First-principles data

Compound  Symmetry  Theory  Result
AlTi<sub>2</sub>Zr  Cmcm, no. 63  PBE  magnetic moment per atom 0.0 μB per atom
K<sub>4</sub>Cs<sub>5</sub>As<sub>3</sub>  P-3m1, no. 164  r2SCAN+rVV10  modulus of rigidity (G) 8 GPa; tensile modulus 22 GPa